{"formula": "Y8SbP3Te4", "sg": "R-3m", "xc": "r²SCAN+rVV10", "real part ε_1 of the complex permittivity for 633 nm light": 6.6, "imaginary part of the relative permittivity at 633 nm": 5.4}
{"formula": "K2HoScTe4", "sg": "P2/m", "xc": "r²SCAN+rVV10", "electron effective mass for density of states calculations [mₑ]": 1.4, "effective density of states in the conduction band at 300 K [cm⁻³]": 4.1e+19, "energy offset of the second conduction band from the first [eV]": 0.02, "effective mass of a hole (m*_h) [mₑ]": 0.47, "effective hole mass for density of states calculations [mₑ]": 0.86, "N_v at 300 K [cm⁻³]": 2e+19}